Calculated properties

When the (100) surface of LiSr2RuO6 (space group I4/m) (5.4 Å film) is calculated with HSE06, the calculated E_gap is 2.40 eV.

When the (010) surface of InAlTe3 (space group P21/c) (16.2 Å film) is calculated with r²SCAN (remark: doubtful: the cells may differ in a second way, such as a distortion that only some of them made, so their differences needn't come from the stated change), the VBM depth below vacuum is 5.72 eV.

When a V(Se)⁰ center (next to 1 Pt and 2 Sn) in a sheet of Sn₂PtS₄Se₂ (27-atom cell) is calculated with r2SCAN+SOC (remark: doubtful), the VBM depth below vacuum is 5.91 eV.

When a Nb(Hf) center (6-fold site) in Hf₂Rh (space group Fd3̄m) (1 in 16) is calculated with HSE12s, the density of states within about 0.4 eV of the Fermi energy is 0.668 states/eV per atom.

When the (101) surface of MgZr3Co2 (space group P4/mmm) (8.8 Å film) is calculated with r²SCAN (remark: doubtful), the vacuum work function is 3.89 eV.

We ran HSE06 on a (001)-oriented surface of Rb₂ZrCl₂I₄ (space group C2/m) (19.2 Å film) and found that its calculated E_gap is 2.95 eV.

We ran PBEsol on a P(O) center (4-fold site) in SrPuO₄ (space group R3̄m) (1 in 16) and found that its cell spin magnetic moment is 7 Bohr magnetons and its maximum site-projected spin moment is 2.131 Bohr magnetons.

When HfNb₄C₃ (space group P6₃/mmc) is calculated with rev-vdW-DF2, the density of states within about 0.4 eV of the Fermi energy is 0.574 states/eV per atom.

When a (010)-oriented surface of NiTi (space group Pnma) (8.1 Å film) is calculated with mBEEF (remark: doubtful: it includes the strain energy of another functional's geometry), the specific surface energy is 2.30 J/m².

When the (10-10) surface of Sc6AgTe2 (space group P-62m) (13.5 Å film) is calculated with HSE06, the calculated E_gap is 0.00 eV.

We ran MACE-MPA-0 (machine-learned potential) on a neutral O vacancy (site 6 of 6) in KZnB3O6 (space group P-1) (44-atom cell, from the pure elements) and found that its E_form is 6.21 eV.

When a Li(Ag) center in CaAg₂In₅ (space group Immm) (1 in 6) is calculated with N12, the density of states within about 0.4 eV of the Fermi energy is 0.342 states/eV per atom.

When a 2D sheet of In₂S₂Se (space group R3̄m) (1 layer) is calculated with PBEsol (remark: doubtful: it includes the strain energy of another functional's geometry), the formation energy from the elements is -0.53 eV atom⁻¹.

We ran HSE06 on a V(Mg)⁰ center (site 5 of 5) in Mg₁₄GaSn (space group P4/mmm) (32-atom cell) and found that its density of states within about 0.4 eV of the Fermi energy is 0.353 states/eV per atom.

When a B(C) center (site 4 of 8) in Hf₅Ti₃C₈ (space group Cm) (1 in 24) is calculated with HISS, the density of states within about 0.4 eV of the Fermi energy is 0.111 states/eV per atom.

We ran LDA on a (0001)-oriented surface of hexagonal YH₃O₃ (8.7 Å film) and found that its calculated E_gap is 4.28 eV.

When an Y(Hf) center in HfZrAsP (space group P3̄m1) (1 in 8) is calculated with MS-PBEl, the density of states within about 0.4 eV of the Fermi energy is 0.280 states/eV per atom.

When SrRh₂Ga₂ (space group I4/mmm) is calculated with LDA (remark: doubtful: it includes the strain energy of another functional's geometry), the formation energy from the elements is -0.69 eV atom⁻¹.

We ran r²SCAN on As substituting for Bi (site 3 of 4) in MgBi4O8 (space group P1) (1 in 8) and found that its doped-site bond distance d_avg, averaged over the 6 nearest neighbours is 2.211 Å and its volume change per atom is 3.066 %.

When Ga substituting for Al (6-fold site) in Ca3Mg2Al7 (space group C2/m) (1 in 21) is calculated with LDA (remark: doubtful: it includes the strain energy of another functional's geometry), the energy of substitution is -0.14 eV.

When the (100) surface of RhPt2Cu8 (space group C2/m) (12.7 Å film) is calculated with MACE-MPA-0 (machine-learned potential), the specific surface energy is 1.72 J/m².

When BeCdSe₂ (space group I4̄2d) is calculated with PBEsol, the m_e* is 0.16 m_e.

We ran r2SCAN+rVV10 on Ba₂Cu₃O₅ (space group Immm) and found that its formation energy from the elements is -1.64 eV atom⁻¹.

We ran PBEsol+D3 on a (112̄0)-oriented surface of lutetium oxyselenide (space group P3̄m1) (3.7 Å film) (remark: doubtful: it includes the strain energy of another functional's geometry) and found that its specific surface energy is 1.40 J/m².